| Compound | Symmetry | System | Theory | Remark | Result |
|---|---|---|---|---|---|
| gallium(III) antimonide (GaSb) | - | Co in an interstitial position | HSE06 hybrid DFT | a lower state may be missing; a further charge may be stable; this method missed its lab check | maximum stable charge state, q_max 1 e; lower end of the stable charge-state range 0.00 e |
| ordered Ga0.875Al0.125As | F-43m | Se-for-As substitution, an ordered alloy, on the 16e site with 1 Al + 3 Ga neighbours at a mean 2.45 Å | DD-RSH-CAM | a further charge may be stable; this method missed its lab check | maximum stable charge state, q_max 1 e; lower end of the stable charge-state range 0.00 e |
| γ-indium(II) selenide | - | Cr in an interstitial position | DD-RSH-CAM | a lower state may be missing; a further charge may be stable; this method missed its lab check | maximum stable charge state, q_max 2 e; lower end of the stable charge-state range 0.00 e |
| 3R-MoS2 | R3m | interstitial C | r2SCAN+rVV10 with HSE06 band edges | a lower state may be missing | maximum stable charge state, q_max 0.00 e; lower end of the stable charge-state range -2 e |
| rhombohedral Bi2Se3 | R-3m | interstitial N | r2SCAN+rVV10 with HSE06 band edges | a lower state may be missing; a charge may not be stable; a further charge may be stable; this method missed its lab check | maximum stable charge state, q_max 2 e |
| WO3 | P21/c | Bi on W's site | r2SCAN with HSE06 band edges | a further charge may be stable; this method missed its lab check | maximum stable charge state, q_max 3 e; lower end of the stable charge-state range -3 e |
| ordered AlSb0.75As0.25 | P-43m | W in an interstitial position, an ordered alloy | DD-RSH-CAM | a lower state may be missing; this method missed its lab check | maximum stable charge state, q_max 2 e; lower end of the stable charge-state range 0.00 e |
| tetragonal barium metatitanate | - | Au in an interstitial position | r2SCAN with HSE06 band edges | the perfect host is probably unstable at 0 K; a further charge may be stable; a lower state may be missing | maximum stable charge state, q_max 3 e; lower end of the stable charge-state range 1 e |
| ordered Ga0.25Al0.75P | P-43m | W in an interstitial position, an ordered alloy | DD-RSH-CAM | a lower state may be missing; a further charge may be stable; a charge may not be stable; this method missed its lab check | maximum stable charge state, q_max 3 e |
| MgZn7Se8 | F-43m | interstitial Ti, an ordered alloy | r2SCAN with HSE06 band edges | a lower state may be missing; a charge may not be stable; a further charge may be stable | maximum stable charge state, q_max 4 e |
| zinc monoselenide (ZnSe) | - | Bi-for-Se substitution | DD-RSH-CAM | a further charge may be stable; this method missed its lab check | maximum stable charge state, q_max 3 e; lower end of the stable charge-state range -1 e |
| Bi3SbTe6 | R-3m | F-for-Te substitution, an ordered alloy, on the 3a site with 6 Bi neighbours at a mean 3.26 Å | r2SCAN+rVV10 with HSE06 band edges | this method missed its lab check | maximum stable charge state, q_max 1 e; lower end of the stable charge-state range -1 e |
| magnesium monoxide (MgO) | - | C-for-O substitution | r2SCAN with HSE06 band edges | a charge may not be stable; the carriers may be the host's own | maximum stable charge state, q_max 6 e |
| zirconium(IV) silicate (ZrSiO4) | I41/amd | Ru-for-Zr substitution | HSE06 hybrid DFT | - | maximum stable charge state, q_max 2 e |
| rhombohedral diantimony tritelluride | R-3m | Ni-for-Sb substitution | r2SCAN+rVV10 with HSE06 band edges | a further charge may be stable; this method missed its lab check | maximum stable charge state, q_max 0.00 e |
| zinc-blende boron monophosphide | - | Nb-for-B substitution | DD-RSH-CAM | - | maximum stable charge state, q_max 2 e; lower end of the stable charge-state range 0.00 e |
| Al7BN8 | Cm | Pt-for-Al substitution, an ordered alloy, on the 4b site with 4 N neighbours at a mean 1.90 Å | r2SCAN with HSE06 band edges | a charge may not be stable | maximum stable charge state, q_max 3 e |
| ordered ZnSe0.25S0.75 | P-43m | N in an interstitial position, an ordered alloy | DD-RSH-CAM | a lower state may be missing; a further charge may be stable; this method missed its lab check | maximum stable charge state, q_max 1 e |
| zinc-blende AlAs | F-43m | interstitial P | DD-RSH-CAM | a lower state may be missing; the guest may have taken a host atom's site; a charge may not be stable; a further charge may be stable; this method missed its lab check | maximum stable charge state, q_max 3 e |
| cubic boron monoarsenide | - | Pt-for-B substitution | r2SCAN with HSE06 band edges | - | maximum stable charge state, q_max 1 e; lower end of the stable charge-state range -1 e |
| ordered In0.5Al0.5P | P-4m2 | As-for-In substitution | HSE06 hybrid DFT | - | maximum stable charge state, q_max 2 e |
| cubic dysprosium sesquioxide | - | Sr-for-Dy substitution, on the 8a site with 6 O neighbours at a mean 2.28 Å | DD-RSH-CAM | a further charge may be stable; this method missed its lab check | maximum stable charge state, q_max 1 e; lower end of the stable charge-state range -1 e |
| magnesium aluminium oxide spinel | - | Sn-for-Mg substitution | HSE06 hybrid DFT | a further charge may be stable | maximum stable charge state, q_max 2 e; lower end of the stable charge-state range 0.00 e |
| ordered AlSb0.5As0.5 | P-4m2 | Ti-for-Al substitution, an ordered alloy | r2SCAN+rVV10 with HSE06 band edges | this method missed its lab check | maximum stable charge state, q_max 1 e |